Simulation summary

crystal	system	method	remark	shortest bond from adsorbate O to surface Pt [Å]
H2O2 adsorbed on bare Pt(111)	coverage 0.94 per nm², intact	rev-vdW-DF2	at best metastable, as a reacted form is lower in r2SCAN+rVV10	2.33